First-principles data

crystal	space group	theory	elastic Debye temperature [K]
ordered Y2Si0.75Ge1.25O7	P1, #1	HSE06	526.7
PbBaCl4	P4/mmm, #123	PBEsol	177.9
BaSrCa4P2Sb2	I4mm	HSE06	195.1
ordered Ta0.25Nb0.75Pt2	Immm, #71	PET-OMat-S (machine-learned potential)	266.1
SnGePbSi5	Cm, #8	PET-OMAD-S (machine-learned potential)	298.1
ordered Sr0.5Ca0.5Si0.25Ge0.75N	Pm, #6	PET-OMat-S (machine-learned potential)	383.5
GaCu2BS4	Ama2, #40	PET-MAD-S 1.6 (machine-learned potential)	407.3
Sb2Te2SeS	P-1	PET-OMAD-S+D3(BJ) (machine-learned potential)	168.2
Ga2Y3Ge2	C2/m, #12	r2SCAN	342.3
PbSnNi4Yb2	P4/mmm, #123	PET-OMat-S (machine-learned potential)	207.5
Ti2MoC3	Pnma	PBEsol	885.1
Mg2PtAg3O6	C2/m	PBEsol	333.9